* Ni2Co7 [P-31m, No. 162], neutral missing nickel atom (v_Ni), 27-atom cell: PBEsol+DMFT largest screened d-shell local moment in the paramagnetic phase 1.160 μB, largest unscreened (instantaneous) d-shell local moment 1.718 μB
* NiBF5 [C2/c, No. 15], substitutional chlorine on the fluorine site (Cl_F) (site 1 of 3), 1 in 20: PBEsol+DMFT (remark: not the ground state) largest screened d-shell local moment in the paramagnetic phase 1.936 μB, largest unscreened (instantaneous) d-shell local moment 1.952 μB
* TaFeCo2As2 [Pmc21]: PBEsol+DMFT largest screened d-shell local moment in the paramagnetic phase 2.180 μB, largest unscreened (instantaneous) d-shell local moment 2.515 μB
* AlCuFe [P4/nmm, No. 129], (100) slab, 4.4 Å film: PBEsol+DMFT largest screened d-shell local moment in the paramagnetic phase 2.552 μB, largest unscreened (instantaneous) d-shell local moment 2.733 μB
* AuV2S4 [Imm2, No. 44], (110) slab, 6.1 Å film: PBEsol+DMFT largest screened d-shell local moment in the paramagnetic phase 0.356 μB, largest unscreened (instantaneous) d-shell local moment 1.788 μB, effective mass enhancement 1.288
* MnIr4 [I4/m], (001) surface, 5.7 Å film: PBEsol+DMFT (remark: not the ground state) largest screened d-shell local moment in the paramagnetic phase 3.793 μB, largest unscreened (instantaneous) d-shell local moment 3.915 μB
* TiWSiC3 [P3m1, No. 156], (11-20) slab, 6.3 Å film: PBEsol+DMFT largest screened d-shell local moment in the paramagnetic phase 0.110 μB, largest unscreened (instantaneous) d-shell local moment 1.487 μB, effective mass enhancement 1.049
* γ-Ni2SiO4: PBEsol+DMFT largest screened d-shell local moment in the paramagnetic phase 1.872 μB, largest unscreened (instantaneous) d-shell local moment 1.905 μB
* AgNiPt2 [R-3m, No. 166], (11-20) slab, 5.5 Å film: PBEsol+DMFT largest screened d-shell local moment in the paramagnetic phase 0.911 μB, largest unscreened (instantaneous) d-shell local moment 1.069 μB
* Ti3CoCu2S8 [R-3m, No. 166], substitutional bromine on the sulfur site (Br_S) (next to 1 Cu and 3 Ti), 1 in 16: PBEsol+DMFT largest screened d-shell local moment in the paramagnetic phase 1.698 μB, largest unscreened (instantaneous) d-shell local moment 1.910 μB
* L10 PtFe [P4/mmm, No. 123], substitutional nickel on the iron site (Ni_Fe), 1 in 16: PBEsol+DMFT largest screened d-shell local moment in the paramagnetic phase 2.610 μB, largest unscreened (instantaneous) d-shell local moment 2.832 μB
* AlTa2C MAX phase [P6_3/mmc, No. 194], substitutional iron on the aluminum site (Fe_Al), 1 in 8: PBEsol+DMFT largest screened d-shell local moment in the paramagnetic phase 2.324 μB, largest unscreened (instantaneous) d-shell local moment 2.619 μB